{"formula": "Sn3GeO8", "sg": "Immm", "xc": "HSE", "calculated band gap [eV]": 3.0}